DFT results

[PBE+D3(BJ)] wurtzite ZnO in P63mc, (10-10) surface, 8.4 Å film: electron affinity = 4.71 eV; vs expt.: electron affinity = 4.6 eV (single crystal, (10-10) face, sputtered and annealed, extrapolated to time zero after annealing, ARUPS)
[hybrid DFT (HSE06)] ordered ZrSTe0.5Se0.5, 2D form: electron affinity = 4.78 eV
[RPBE+D3] cubic KBH4 in F-43m, (110) slab, 9.5 Å film: electron affinity = 1.32 eV
[LDA+SOC] epsilon-GaSe, 2D form, 1 layer: electron affinity = 4.18 eV; vs expt.: GaSe (phase not stated): electron affinity = 3.35 eV
[DFT-LDA] wurtzite InP, (10-10) slab, 7.1 Å film: electron affinity = 4.17 eV; vs expt.: InP (F-43m): electron affinity = 4.4 eV (approximate value)
[hybrid DFT (HSE06)] YScInN3 in P3m1, (11-20) slab, 5.0 Å film: electron affinity = 2.77 eV
[DFT-LDA] wurtzite BP, (10-10) slab, 13.8 Å film: electron affinity = 4.71 eV
[DFT (PBEsol)] bridgmanite (MgSiO3), (001) slab, 9.5 Å film: electron affinity = 3.14 eV